TaNb$_6$Zn (Pm$\bar{3}$) | DFT (r2SCAN) | E$_f$: 0.0 eV atom⁻¹
Cs3Tl3PbCl8 (R-3m) | r²SCAN+rVV10 | E$_f$: -1.7 eV atom⁻¹
YSc2ZnO (P4/mmm) | DFT (r2SCAN) | E$_f$: -1.4 eV atom⁻¹
NiPt$_3$ (P4/mmm) | DFT (r2SCAN) | E$_f$: -0.1 eV atom⁻¹
CuNb$_2$O$_6$ (copper niobate) (C2/m) | r²SCAN+U | E$_f$: -2.5 eV atom⁻¹
mullite-type NdMn$_2$O$_5$ | r²SCAN+U | E$_f$: -2.6 eV atom⁻¹
V$_5$Ni$_7$ (C2/m) | DFT (r2SCAN) | E$_f$: -0.2 eV atom⁻¹
BaCu$_2$(PO$_4$)$_2$ (P$\bar{1}$) | r²SCAN+U | E$_f$: -2.3 eV atom⁻¹
Fr$_2$LiEuBr$_6$ (Fm$\bar{3}$m) | r²SCAN+rVV10 | E$_f$: -1.9 eV atom⁻¹
LaPt$_2$SnP (P4/nmm) | DFT (r2SCAN) | E$_f$: -1.1 eV atom⁻¹
Ru$_2$RhGa$_3$ (Cmmm) | DFT (r2SCAN) | E$_f$: -0.5 eV atom⁻¹
Ba(OH)I·4H$_2$O (P$\bar{1}$) | r²SCAN+rVV10 | E$_f$: -1.3 eV atom⁻¹
K$_3$PbMg$_2$Cl$_9$ (P$\bar{3}$m1) | r²SCAN+rVV10 | E$_f$: -2.1 eV atom⁻¹
CaLa$_2$SnO$_6$ (R3) | DFT (r2SCAN) | E$_f$: -3.1 eV atom⁻¹
Hf3Rh2Cu (P4/mmm) | DFT (r2SCAN) | E$_f$: -0.6 eV atom⁻¹
La$_2$TiPd$_3$As$_4$ (P$\bar{4}$m2) | DFT (r2SCAN) | E$_f$: -1.0 eV atom⁻¹